| compound | space group | case | theory | remark | result |
|---|---|---|---|---|---|
| amorphous In-Zn oxide (In:Zn = 1:3) | - | Zn atom (neighbours O at 1.86, 1.93, 2.01 and 2.48 Å; nearest metal Zn at 2.79 Å), defect-free, quenched sample 7 | r2SCAN ΔSCF | not checked against measurements; a learned potential made the glass | core-level Zn 2p binding-energy shift (relative to its element's mean in the defect-free film) 0.62 eV |
| amorphous In-Ga-Zn-O (In:Ga:Zn = 3:1:2) | - | Zn atom (neighbours O at 1.95, 1.95 and 2.03 Å; H at 1.66 Å; nearest metal Ga at 2.90 Å; 1.66 Å from the defect) at an O vacancy holding two H (charge 0; as two H on metals; the missing O was bonded to 1 In and 2 Zn; nearest metals Zn at 2.0 Å, In at 2.0 Å, Zn at 2.3 Å, In at 3.2 Å and Ga at 3.5 Å) | r2SCAN ΔSCF | not checked against measurements; a learned potential made the glass | core-level Zn 2p binding-energy shift (relative to its element's mean in the defect-free film) 0.49 eV |
| a-Ga-Zn-O (cation ratio Ga:Zn = 1:2) | - | Zn atom (with a share of the trapped electrons; neighbours O at 2.00, 2.01 and 2.03 Å; nearest metal Zn at 2.53 Å; 4.54 Å from the defect) at interstitial H (charge -1; as a hydroxyl; nearest metals Zn at 2.4 Å, Ga at 2.6 Å, Zn at 2.6 Å, Ga at 2.6 Å and Zn at 3.0 Å) | LAK ΔSCF on r2SCAN geometries | not checked against measurements; a learned potential made the glass; metals trap two of the electrons, and in HSE06 such forms are almost never as stable as charge +1; without the cell's charged background, about 0.2 eV higher per unit of positive charge | core-level Zn 2p binding-energy shift (relative to its element's mean in the defect-free film) -0.35 eV |
| a-Ga-Zn-O (cation ratio Ga:Zn = 1:5) | - | Zn atom (with a share of the trapped electrons; neighbours O at 1.93, 1.97 and 2.16 Å; nearest metal Zn at 2.38 Å; 1.95 Å from the defect) at an O vacancy (charge 0; the missing O was bonded to 5 Zn; nearest metals Zn at 1.9 Å, Zn at 2.0 Å, Zn at 2.1 Å, Zn at 2.4 Å and Zn at 2.6 Å) | r2SCAN ΔSCF | not checked against measurements; a learned potential made the glass | core-level Zn 2p binding-energy shift (relative to its element's mean in the defect-free film) 0.00 eV |
| amorphous In-Zn oxide (In:Zn = 1:5) | - | Zn atom (neighbours O at 1.91, 1.94 and 1.96 Å; H at 1.67 Å; nearest metal Zn at 2.76 Å; 1.67 Å from the defect) at interstitial H (charge -1; as H on metal; nearest metals Zn at 1.7 Å, Zn at 1.7 Å, Zn at 1.9 Å, Zn at 3.1 Å and Zn at 3.2 Å) | HSE06 ΔSCF on r2SCAN geometries | not checked against measurements; a learned potential made the glass; usually not the lowest form at this charge; without the cell's charged background, about 0.2 eV higher per unit of positive charge | core-level Zn 2p binding-energy shift (relative to its element's mean in the defect-free film) 0.48 eV |
| amorphous In-Ga-Zn-O (In:Ga:Zn = 1:3:6) | - | Zn atom (neighbours O at 1.87, 1.90, 1.97 and 2.29 Å; nearest metal Ga at 2.91 Å), no defects, quench #5 | LAK ΔSCF on r2SCAN geometries | not checked against measurements; a learned potential made the glass | core-level Zn 2p binding-energy shift (relative to its element's mean in the defect-free film) 0.46 eV |
| amorphous SiO2 on an amorphous InGaZnO4 substrate | - | Zn atom (bonded to 3 O at 2.00 to 2.07 Å and 1 S at 2.56 Å; bonded to the added S; 2.7 Å into the amorphous InGaZnO4 from the interface) at an O vacancy with added S (charge 0; 1.5 Å into the amorphous InGaZnO4 from the interface) in a stack | r2SCAN ΔSCF on HSE06 geometries | atoms' shifts narrowly missed their lab check; one small model of the interface | core-level Zn 2p binding-energy shift (relative to the same atom without the defect) -0.12 eV |
| a-In-Zn-O (cation ratio In:Zn = 1:1) | - | Zn atom (neighbours O at 2.08, 2.09, 2.10 and 2.20 Å; H at 1.70 Å; nearest metal Zn at 2.82 Å; 1.7 Å from the defect) at interstitial H (charge -1; as H on metal; nearest metals Zn at 1.7 Å, Zn at 1.8 Å, Zn at 2.8 Å, Zn at 3.1 Å and In at 3.5 Å) | LAK ΔSCF on r2SCAN geometries | not checked against measurements; a learned potential made the glass; usually not the lowest form at this charge; without the cell's charged background, about 0.2 eV higher per unit of positive charge | core-level Zn 2p binding-energy shift (relative to its element's mean in the defect-free film) -0.12 eV |
| amorphous In-Ga-Zn-O (In:Ga:Zn = 2:1:3) | - | Zn atom (with a share of the trapped electrons; neighbours O at 2.00, 2.02 and 2.09 Å; nearest metal In at 2.70 Å; 4.98 Å from the defect) at interstitial H (charge -1; as a hydroxyl; nearest metals Zn at 2.5 Å, Zn at 2.5 Å, In at 2.7 Å, Ga at 2.7 Å and Zn at 3.2 Å) | HSE06 ΔSCF on r2SCAN geometries | not checked against measurements; a learned potential made the glass; it may ionize in a larger cell; metals trap two of the electrons, and in HSE06 such forms are almost never as stable as charge +1; without the cell's charged background, about 0.2 eV higher per unit of positive charge | core-level Zn 2p binding-energy shift (relative to its element's mean in the defect-free film) -0.44 eV |
| amorphous In-Ga-Zn-O (In:Ga:Zn = 2:1:2) | - | Zn atom (with a share of the trapped electrons; neighbours O at 1.95 and 2.05 Å; H at 1.69 Å; nearest metal In at 2.54 Å; 1.69 Å from the defect) at an O vacancy with one H 2.2 Å away (charge -1; as H on metal; the missing O was bonded to 2 In and 1 Zn; the metals nearest to the vacant site are Zn at 1.7 Å, In at 2.0 Å, In at 2.4 Å, Zn at 2.9 Å and Ga at 3.5 Å) | LAK ΔSCF on r2SCAN geometries | not checked against measurements; a learned potential made the glass; metals trap two of the electrons, and in HSE06 such forms are almost never as stable as charge +1; without the cell's charged background, about 0.2 eV higher per unit of positive charge | core-level Zn 2p binding-energy shift (relative to its element's mean in the defect-free film) 0.38 eV |
| amorphous In-Ga-Zn-O (In:Ga:Zn = 5:1:6) | - | Zn atom (neighbours O at 2.00, 2.01, 2.05, 2.16 and 2.17 Å; nearest metal Zn at 2.85 Å), no defects, quench #5 | r2SCAN ΔSCF | not checked against measurements; a learned potential made the glass | core-level Zn 2p binding-energy shift (relative to its element's mean in the defect-free film) -0.25 eV |
| amorphous In-Ga-Zn-O (In:Ga:Zn = 1:1:4) | - | Zn atom (neighbours O at 1.93, 1.94 and 2.05 Å; H at 1.86 Å; nearest metal Zn at 2.91 Å; 1.86 Å from the defect) at an O vacancy holding one H (charge +1; as H on metal; the missing O was bonded to 2 In and 2 Zn; nearest metals In at 1.9 Å, Zn at 2.0 Å, Zn at 2.2 Å, In at 3.0 Å and Ga at 3.0 Å) | r2SCAN ΔSCF | not checked against measurements; a learned potential made the glass; without the cell's charged background, about 0.2 eV higher per unit of positive charge | core-level Zn 2p binding-energy shift (relative to its element's mean in the defect-free film) 0.78 eV |
| amorphous In-Ga-Zn oxide (In:Ga:Zn = 2:3:1) | - | Zn atom (with a share of the trapped electrons; neighbours O at 1.97, 2.00 and 2.10 Å; nearest metal In at 2.54 Å; 1.42 Å from the defect) at an O vacancy (charge 0; the missing O was bonded to 2 In, 1 Ga and 1 Zn; nearest metals Zn at 1.4 Å, In at 1.8 Å, In at 2.3 Å, Ga at 2.7 Å and Ga at 3.8 Å) | LAK ΔSCF on r2SCAN geometries | not checked against measurements; a learned potential made the glass | core-level Zn 2p binding-energy shift (relative to its element's mean in the defect-free film) 0.31 eV |
| amorphous HfO2 on amorphous In3GaZn2O8 | - | Zn atom (bonded to 4 O at 1.89 to 1.98 Å; 3.9 Å from the defect's centre; 0.3 Å into the amorphous In3GaZn2O8 from the interface) at interstitial O (charge 0; 0.4 Å into the amorphous In3GaZn2O8 from the interface) in a stack | r2SCAN ΔSCF on HSE06 geometries | atoms' shifts narrowly missed their lab check; one small model of the interface | core-level Zn 2p binding-energy shift (relative to the mean line inside the amorphous In3GaZn2O8 without the defect) -0.05 eV |
| a-Ga-Zn-O (cation ratio Ga:Zn = 1:1) | - | Zn atom (neighbours O at 1.97, 2.07, 2.08 and 2.22 Å; H at 1.65 Å; nearest metal Zn at 2.97 Å; 1.65 Å from the defect) at interstitial H (charge -1; as H on metal; nearest metals Zn at 1.7 Å, Zn at 1.8 Å, Ga at 3.0 Å, Ga at 3.1 Å and Ga at 3.1 Å) | r2SCAN ΔSCF | not checked against measurements; a learned potential made the glass; usually not the lowest form at this charge; without the cell's charged background, about 0.2 eV higher per unit of positive charge | core-level Zn 2p binding-energy shift (relative to its element's mean in the defect-free film) -0.55 eV |
| amorphous In-Ga-Zn-O (In:Ga:Zn = 1:4:1) | - | nearest metal to an H on metal at interstitial H (charge -1) | HSE06 ΔSCF on r2SCAN geometries | not checked against measurements; a learned potential made the glass; without the cell's charged background, about 0.2 eV higher per unit of positive charge; some sites include a lasting rearrangement of the glass; most sites probably have a lower form | core-level Zn 2p binding-energy shift (relative to its element's mean in the defect-free film, lowest of 5 sites where that is Zn) -0.35 eV; core-level Zn 2p binding-energy shift (relative to its element's mean in the defect-free film, highest of 5 sites where that is Zn) 0.53 eV |
| sphalerite (zinc monosulfide) | - | Sn dopant on a Zn site (Sn_Zn), charge +2, atom: Zn with 4 S at 2.30 to 2.44 Å, 3.9 Å from the defect | HSE06 ΔSCF on r2SCAN geometries | such values missed their lab check, which had only other elements | core-level Zn 2p binding-energy shift (relative to the perfect crystal) 0.87 eV |
| amorphous In-Zn oxide (In:Zn = 1:2) | - | Zn atom (neighbours O at 1.88, 1.96 and 2.02 Å; H at 1.68 Å; nearest metal Zn at 2.72 Å; 1.68 Å from the defect) at an O vacancy holding two H (charge +2; as one H on metal and a hydroxyl; the missing O was bonded to 1 In and 3 Zn; nearest metals Zn at 1.7 Å, In at 1.9 Å, Zn at 2.2 Å, Zn at 2.7 Å and In at 3.3 Å) | LAK ΔSCF on r2SCAN geometries | not checked against measurements; a learned potential made the glass; without the cell's charged background, about 0.2 eV higher per unit of positive charge | core-level Zn 2p binding-energy shift (relative to its element's mean in the defect-free film) 0.64 eV |
| amorphous Al2O3 on an amorphous InGaZnO4 substrate | - | Zn atom (bonded to 3 O at 1.84 to 1.99 Å; 4.0 Å from the defect's centre; 0.4 Å into the amorphous InGaZnO4 from the interface) at N on O's site with added H (charge +5; spin moment 1 μB; 3.7 Å into the amorphous InGaZnO4 from the interface) in a stack | PBEsol ΔSCF on HSE06 geometries | atoms' shifts narrowly missed their lab check; one small model of the interface; the mean of any spin-split line; includes a wider rearrangement of the stack; an unsure alignment; atoms move off their sites | core-level Zn 2p binding-energy shift (relative to the mean line inside the amorphous InGaZnO4 without the defect) 1.55 eV |
| amorphous InGaZnO4 (cooled at 3 K/ps) | - | Zn atom (neighbours O at 1.89, 2.00 and 2.07 Å; H at 1.56 Å; nearest metal Zn at 2.71 Å; 1.56 Å from the defect) at an O vacancy holding one H (charge -1; as H on metal; the missing O was bonded to 2 In and 1 Zn; nearest metals In at 1.8 Å, In at 1.9 Å, Zn at 2.2 Å, Ga at 3.3 Å and Zn at 3.5 Å) | LAK ΔSCF on r2SCAN geometries | not checked against measurements; a learned potential made the glass; it may ionize in a larger cell; metals trap two of the electrons, and in HSE06 such forms are almost never as stable as charge +1; without the cell's charged background, about 0.2 eV higher per unit of positive charge | core-level Zn 2p binding-energy shift (relative to its element's mean in the defect-free film) 0.05 eV |
| amorphous Al2O3 on an amorphous InGaZn4O7 substrate | - | Zn atom (bonded to 4 O at 1.90 to 2.03 Å; 2.9 Å from the defect's centre; 5.3 Å into the amorphous InGaZn4O7 from the other interface) at interstitial H (charge +1; 6.9 Å into the amorphous InGaZn4O7 from the interface) in a stack | r2SCAN ΔSCF on HSE06 geometries | atoms' shifts narrowly missed their lab check; one small model of the interface; atoms move off their sites | core-level Zn 2p binding-energy shift (relative to the mean line inside the amorphous InGaZn4O7 without the defect) 0.58 eV |
| amorphous In-Ga-Zn-O (In:Ga:Zn = 3:2:1) | - | Zn atom (neighbours O at 1.97, 1.99 and 2.00 Å; H at 1.71 Å; nearest metal Ga at 3.06 Å; 1.71 Å from the defect) at interstitial H (charge -1; as H on metal; nearest metals Zn at 1.7 Å, In at 1.8 Å, In at 2.6 Å, In at 3.3 Å and Ga at 3.7 Å) | HSE06 ΔSCF on r2SCAN geometries | not checked against measurements; a learned potential made the glass; usually not the lowest form at this charge; without the cell's charged background, about 0.2 eV higher per unit of positive charge | core-level Zn 2p binding-energy shift (relative to its element's mean in the defect-free film) 0.26 eV |
| w-aluminium nitride | - | C-Zn pair (C_N–Zn_Al), charge 0, atom: Zn with 3 N at 1.96 Å and 1 C at 2.24 Å, part of the defect | r2SCAN ΔSCF | such values missed their lab check, which had only other elements; the ground state's spin is unsure | core-level Zn 2p binding-energy shift (relative to Zn on Al's site at charge -1) 1.34 eV; initial-state part of the Zn 2p shift (relative to Zn on Al's site at charge -1) 2.03 eV; final-state (screening) part of the Zn 2p shift (relative to Zn on Al's site at charge -1) -0.69 eV |
| amorphous In-Ga-Zn-O (In:Ga:Zn = 1:1:2) | - | Zn atom (neighbours O at 1.86, 1.86 and 1.87 Å; nearest metal Zn at 2.93 Å; 2.38 Å from the defect) at an O vacancy (charge +2; the missing O was bonded to 1 Ga and 2 Zn; nearest metals Zn at 2.4 Å, Zn at 2.5 Å, Ga at 3.0 Å, Zn at 3.1 Å and Ga at 3.3 Å) | LAK ΔSCF on r2SCAN geometries | not checked against measurements; a learned potential made the glass; without the cell's charged background, about 0.2 eV higher per unit of positive charge | core-level Zn 2p binding-energy shift (relative to its element's mean in the defect-free film) 0.53 eV |
| zinc-blende GaAs | F-43m | Zn on Ga's site next to a vacancy of As, charge +2, atom: Zn with 3 As at 2.38 Å, part of the defect | r2SCAN ΔSCF | such values missed their lab check, which had only other elements; one k-point can split like atoms by about 0.3 eV | core-level Zn 2p binding-energy shift (relative to Zn on Ga's site at charge -1) 1.21 eV; initial-state part of the Zn 2p shift (relative to Zn on Ga's site at charge -1) 1.08 eV; final-state (screening) part of the Zn 2p shift (relative to Zn on Ga's site at charge -1) 0.13 eV |